Calculated properties

Compound	Space group	Case	Method	Surface energy per unit area [J m-2]
NaYMgMoO6	Pc	(010) surface	r²SCAN	1.09
ZrMnNi4	F-43m	(110) surface	r²SCAN	2.33
(111) Ta3NbSi2 surface	Cmmm	-	r²SCAN	2.67
Co2Pd	I4/mmm	(101) surface	r²SCAN	2.04